First-principles data

wurtzite GaN in P63mc, Ir on Ga's site, net spin 1 μB at charge +1 and 2 μB at charge 0 by DFT-HSE06 → transition level above valence band (+1/0) 1.92 eV, transition level below conduction band (+1/0) 1.29 eV
C in Fd-3m, substitutional molybdenum atom (Mo_C) by DFT-HSE06 (remark: less sure for a partly filled d or f shell; a charge may not be stable; the host's gap may be too narrow) → transition level above valence band (+2/+1) 0.12 eV, transition level below conduction band (+2/+1) 5.18 eV